Task: estimate the DFT (PBEsol) result for Sr3PbCu2O6 (C2) (remark: doubtful: the cell and its end members may not have kept one structure).
Answer: E_mix (ref. Sr₂CuO₃ and Pb₂CuO₃, both Immm) -11.34 meV per atom